Computed values

Crystal & Case & Theory & Remark & Result \\
\hline
CO adsorbed on Co(0001) & - & rev-vdW-DF2 & - & zero-point energy change on adsorption 0.04 eV; net Bader charge on the adsorbate -0.48 e; work function change on adsorption (one adsorbate per 0.85 nm²) 0.36 eV; highest harmonic wavenumber of the adsorbate 1730 cm-1 \\
MoOCl4 adsorbed on Mo/Si-terminated tetragonal MoSi2(110) & - & rev-vdW-DF2 & - & zero-point energy change on adsorption 0 eV; net Bader charge on the adsorbate -1.46 e; work function change on adsorption (one adsorbate per 1.25 nm²) 1.39 eV; highest harmonic wavenumber of the adsorbate 640 cm-1 \\
CH$_{3}$CCC(CH$_{3}$)O adsorbed on the Co/Si-terminated CoSi$_{2}$(110) surface & - & rev-vdW-DF2 & - & zero-point energy change on adsorption 0.06 eV; net Bader charge on the adsorbate -1.62 e; work function change on adsorption (one adsorbate per 1.21 nm²) -0.58 eV; highest harmonic wavenumber of the adsorbate 3040 cm-1 \\
MeCpH adsorbed on Ir(111) & MeCpH: 1-methylcyclopentadiene & rev-vdW-DF2 & - & zero-point energy change on adsorption 0.03 eV; net Bader charge on the adsorbate -0.09 e; work function change on adsorption (one adsorbate per 1.03 nm²) -1.09 eV; highest harmonic wavenumber of the adsorbate 3012 cm-1 \\
Al(N(CH3)2)2(EtCp) adsorbed on Al/Ir-terminated IrAl(110) & - & rev-vdW-DF2 & - & zero-point energy change on adsorption 0.01 eV; net Bader charge on the adsorbate -0.17 e; work function change on adsorption (one adsorbate per 1.79 nm²) -0.85 eV; highest harmonic wavenumber of the adsorbate 3076 cm-1 \\
MeCpH adsorbed on Rh(211) & MeCpH: 1-methylcyclopentadiene & rev-vdW-DF2 & - & zero-point energy change on adsorption 0.02 eV; net Bader charge on the adsorbate -0.04 e; work function change on adsorption (one adsorbate per 1.07 nm²) -0.80 eV; highest harmonic wavenumber of the adsorbate 3099 cm-1 \\
RuO$_{4}$ adsorbed on the Ru(10$\bar{1}$1) surface & - & rev-vdW-DF2 & some starts fell apart, so it may be short-lived & zero-point energy change on adsorption -0.03 eV; net Bader charge on the adsorbate -2.25 e; work function change on adsorption (one adsorbate per 0.93 nm²) 0.29 eV; highest harmonic wavenumber of the adsorbate 586 cm-1 \\
TiBr$_{4}$(ads) on the mixed Si–Ti termination of C54-TiSi$_{2}$(131) (unit cell edges a < b < c) & - & rev-vdW-DF2 & some starts fell apart, so it may be short-lived & zero-point energy change on adsorption 0.01 eV; net Bader charge on the adsorbate -0.92 e; work function change on adsorption (one adsorbate per 1.11 nm²) 0.27 eV; highest harmonic wavenumber of the adsorbate 283 cm-1 \\
atomic F adsorbed on Si-terminated NiSi2(111) & - & rev-vdW-DF2 & - & zero-point energy change on adsorption 0.05 eV; net Bader charge on the adsorbate -0.86 e; work function change on adsorption (one adsorbate per 1.15 nm²) 0.24 eV; highest harmonic wavenumber of the adsorbate 614 cm-1 \\
cyclo[CH$_{2}$CH$_{2}$CH$_{2}$CH$_{2}$CHCH](ads) on Mo$_{5}$Si$_{3}$(110), Si-terminated & - & rev-vdW-DF2 & - & zero-point energy change on adsorption 0.02 eV; net Bader charge on the adsorbate -1.15 e; work function change on adsorption (one adsorbate per 1.01 nm²) -0.72 eV; highest harmonic wavenumber of the adsorbate 2969 cm-1 \\
SiH$_{2}$Cl$_{2}$ surface species on ScSi(010) with Sc and Si in the topmost layer (axis lengths c < a < b) & - & rev-vdW-DF2 & some starts fell apart, so it may be short-lived & zero-point energy change on adsorption -0.03 eV; net Bader charge on the adsorbate -1.30 e; work function change on adsorption (one adsorbate per 1.16 nm²) 1.12 eV; highest harmonic wavenumber of the adsorbate 2113 cm-1 \\
BHBr$_{2}$ adsorbed on the Mo(111) surface & - & rev-vdW-DF2 & - & zero-point energy change on adsorption -0.02 eV; net Bader charge on the adsorbate -0.90 e; work function change on adsorption (one adsorbate per 1.2 nm²) 0.13 eV; highest harmonic wavenumber of the adsorbate 2050 cm-1 \\
HfCl3 adsorbed on Si-terminated HfSi(210) (axes b < c < a) & - & rev-vdW-DF2 & - & zero-point energy change on adsorption 0.03 eV; net Bader charge on the adsorbate -0.12 e; work function change on adsorption (one adsorbate per 1.07 nm²) 0.22 eV; highest harmonic wavenumber of the adsorbate 348 cm-1 \\
Ni(CH2CHCH2)Cp adsorbed on Ni(111) & - & rev-vdW-DF2 & - & zero-point energy change on adsorption -0.08 eV; net Bader charge on the adsorbate -0.11 e; work function change on adsorption (one adsorbate per 0.85 nm²) -1.60 eV; highest harmonic wavenumber of the adsorbate 3111 cm-1 \\
SiF3N(CH3)2 adsorbed on Si-terminated PtSi(011) (axes b < a < c) & - & rev-vdW-DF2 & - & zero-point energy change on adsorption 0.05 eV; net Bader charge on the adsorbate -0.03 e; work function change on adsorption (one adsorbate per 1.58 nm²) -0.76 eV; highest harmonic wavenumber of the adsorbate 3038 cm-1 \\
CH$_{3}$CH$_{2}$CH$_{2}$CH$_{3}$ adsorbate on Al$_{3}$Ti(110), Al-terminated & - & rev-vdW-DF2 & - & zero-point energy change on adsorption 0 eV; net Bader charge on the adsorbate -0.08 e; work function change on adsorption (one adsorbate per 1.4 nm²) -0.10 eV; highest harmonic wavenumber of the adsorbate 2998 cm-1 \\